First-principles data

## NbNa3O8 in I-42m
HSE06 hybrid DFT results
E_form: -1.3 eV/atom

## Al3NiCu2 in P4/mmm
optPBE-vdW results
E_form: -0.3 eV/atom

## K2SiS3 in C2/m
r2SCAN meta-GGA results
E_form: -1.3 eV/atom

## Cr3Hf2Si in P63/mmc
MACE-MPA-0 (machine-learned potential) results
E_form: -0.4 eV/atom